Computed values

Within transition-state theory on optB88-vdW//r2SCAN+rVV10, the reaction O-H* + SiH2(NEt2)2 → O-SiH2(NEt2)* + HNEt2 (SiH2(NEt2)2 = bis(diethylamino)silane) on methylated a-SiO2 (SiOCH model) with 2.8 Si-CH3 and 1.4 OH per nm² (lateral cell area 1.45 nm², under 10 Pa of gas) (remark: r2SCAN+rVV10 missed its lab check on sticking probabilities; a higher saddle may lie on the way; one patch of a glass that a learned potential made; the slab may have a lower form) is found to have a kB T² d ln k/dT for the reaction from the adsorbed state at 250 °C of 0.45 eV, a log10 of the rate constant from the adsorbed state in s⁻¹ at 250 °C of 7.7, a log10 of the rate constant of the reverse reaction in s⁻¹ at 250 °C of 7.9 and a log10 of the reaction probability at 250 °C of -0.5.